{"compound": "silver aluminium sulfide", "space_group": "No. 156", "system": "Hg incorporated on the Ag sublattice, 1 in every 9 substituted", "method": "MACE-MPA-0 (machine-learned potential)", "substitution energy [eV]": 0.49}
{"compound": "orthorhombic copper zinc silicon selenide", "system": "Ge incorporated on the Zn sublattice, 1 in every 4 substituted", "method": "PET-OMat-S (machine-learned potential)", "substitution energy [eV]": 1.52}
{"compound": "Sr₂AgGa₄Ge₃", "space_group": "No. 21", "system": "Si incorporated on the Ge sublattice (4-fold site), 1 in every 9 substituted", "method": "PBEsol", "substitution energy [eV]": 0.27}
{"compound": "YSc₃Cu₄", "space_group": "No. 123", "system": "Hf incorporated on the Sc sublattice (site 1 of 3), 1 in every 12 substituted", "method": "r2SCAN", "substitution energy [eV]": 0.38}